Computed values

1. ordered In₀.₁₂₅Al₀.₈₇₅N [Cm, monoclinic], manganese interstitial, alloy with an ordered atomic arrangement: DD-RSH-CAM (remark: a lower state may be missing; this method missed its lab check on levels) ZPL energy for electron capture by the +3 charge state 4.86 eV, relaxation energy for electron capture in charge state +3 0.92 eV, mean phonon energy ħω for electron capture at q = +3 79 meV, lower bound on the Huang–Rhys factor S for electron capture in charge state +3 11.6, classical barrier for nonradiative electron capture in the +3 charge state 4.24 eV, free-to-bound emission peak (radiative electron capture, initial q = +3) 3.95 eV
2. ordered Mg₀.₁₂₅Zn₀.₈₇₅Se [F4̄3m, cubic], tin incorporated on the magnesium sublattice, alloy with an ordered atomic arrangement: DD-RSH-CAM zero-phonon energy for hole capture at a centre of charge +1 1.84 eV, Franck-Condon shift dFC for capture of a hole by a center of charge +1 0.56 eV, ⟨ħω⟩ (h⁺ capture, initial q = +1) 23 meV, lower-bound estimate of the Huang–Rhys parameter S for hole trapping in charge state +1 24.2, classical energy barrier for hole capture by multiphonon emission at charge +1 0.74 eV, PL band maximum ħω_max for radiative capture of a VBM hole in charge state +1 1.28 eV
3. rhombohedral BaTiO₃ [R3m, rhombohedral], tungsten incorporated on the titanium sublattice: r²SCAN with HSE06 band edges + a polaron self-interaction correction zero-phonon energy for hole capture at a centre of charge +1 3.29 eV, Franck-Condon shift dFC for capture of a hole by a center of charge +1 0.83 eV, ⟨ħω⟩ (h⁺ capture, initial q = +1) 77 meV, lower-bound estimate of the Huang–Rhys parameter S for hole trapping in charge state +1 10.8, classical energy barrier for hole capture by multiphonon emission at charge +1 1.82 eV, luminescence band width at 300 K for capture of a hole by the defect with charge +1 0.63 eV
4. ordered Ga₀.₇₅Al₀.₂₅P [P4̄3m, cubic], platinum interstitial, alloy with an ordered atomic arrangement: DD-RSH-CAM (remark: a lower state may be missing; this method missed its lab check on levels) ZPL energy for electron capture by the +1 charge state 1.86 eV, relaxation energy for electron capture in charge state +1 0.30 eV, mean phonon energy ħω for electron capture at q = +1 27 meV, lower bound on the Huang–Rhys factor S for electron capture in charge state +1 11.2, classical barrier for nonradiative electron capture in the +1 charge state 2.01 eV, free-to-bound emission peak (radiative electron capture, initial q = +1) 1.56 eV